DFT results

Task: estimate the DD-PBE0 on HSE06 geometries result for Al_In-Mg_In in c-indium sesquioxide (charge 0, spin 1/2, on the In site with 6 O at a mean 2.18 Å and the In site with 6 O at a mean 2.19 Å, about C1 symmetry, nucleus: O with 1 Al at 1.97 Å and 2 In at 2.26 to 2.35 Å, with the most spin) (remark: a lower, rearranged state exists).
Answer: ¹⁷O isotropic hyperfine coupling constant -44.1 MHz, ¹⁷O anisotropic HFCC A_aniso (A∥ = A_iso + 2A_aniso) -116 MHz, ¹⁷O quadrupole coupling constant -12.5 MHz and net spin within the atom's Voronoi cell 0.768 electrons